First-principles data

r2SCAN+rVV10 with HSE06 band edges run on SnAu2BaS4 (C222_1), H_i, in the growth that favours it most finished: defect formation energy with EF halfway between the VBM and CBM = 1.69 eV
r2SCAN+rVV10 with HSE06 band edges run on zinc-blende GaSb (F-43m), Sb_Ga, in the growth that favours it most finished: defect formation energy with EF halfway between the VBM and CBM = 1.57 eV